DFT results

r²SCAN predicts that Ge-substituted ZnO (P63mc, Zn-site dopant fraction 2.08%, dopant density 8.8×10²⁰ cm⁻³) (neutral dopants on a regular lattice, r2SCAN cell of the dopant-free crystal, SOC off) (remark: not checked against measurements; the Fermi level is uncertain) has an EF − E_CBM of 1.472 eV.
r²SCAN predicts that 3C-SiC (F-43m) with Sb on 6.25% of the C sites (3.0×10²¹ cm⁻³) (periodic array of neutral dopants, at the undoped r2SCAN lattice, no spin-orbit coupling) (remark: not checked against measurements; the Fermi level is uncertain) has an EF − E_CBM of 0.687 eV.